DFT (PBEsol) predicts that a 2D sheet of NiO has a magnetic moment per atom of 0.53 μB per atom.